We ran r2SCAN on ScSiB3O8 [Pna21] and found that its total magnetic moment per atom is 0.00 μB/atom.

When Re3BeAlSi4 [Cm] is calculated with r2SCAN, the total magnetic moment per atom is 0.00 μB/atom.

We ran HSE06 on LiYC [P4/nmm] and found that its total magnetic moment per atom is 0.00 μB/atom.

When SrAl2SiP [P3m1] is calculated with r2SCAN, the total magnetic moment per atom is 0.00 μB/atom.

We ran r2SCAN on BaMn2Bi2 [I4/mmm] and found that its total magnetic moment per atom is 0.00 μB/atom.

We ran r2SCAN on Cs2AgGeCl5 [Cm] and found that its total magnetic moment per atom is 0.00 μB/atom.

We ran r²SCAN+rVV10 on Hf5CuSb3 [P63/mcm] and found that its total magnetic moment per atom is 0.00 μB/atom.

When U3Fe3Sb4 [I-43d] is calculated with PBEsol (remark: the magnetic order is undecided), the total magnetic moment per atom is 0.01 μB/atom.

When NaCu2NbS4 [P-42m] is calculated with r2SCAN, the total magnetic moment per atom is 0.00 μB/atom.

We ran r2SCAN on CuPaCl6 [R-3] and found that its total magnetic moment per atom is 0.00 μB/atom.

We ran r2SCAN on Ca4Al8TeSe15 [P2] and found that its total magnetic moment per atom is 0.00 μB/atom.

We ran r²SCAN+rVV10 on CuAuThTe3 [Cmcm] and found that its total magnetic moment per atom is 0.00 μB/atom.

We ran r²SCAN+rVV10 on Bi4O7 [Pnma] and found that its total magnetic moment per atom is 0.00 μB/atom.

When NaLiZn2P2 [P63mc] is calculated with r²SCAN+rVV10, the total magnetic moment per atom is 0.00 μB/atom.

We ran r²SCAN+rVV10 on TiOCl2 [Imm2] and found that its total magnetic moment per atom is 0.00 μB/atom.

When InSe [Pnnm] is calculated with r²SCAN+rVV10, the total magnetic moment per atom is 0.00 μB/atom.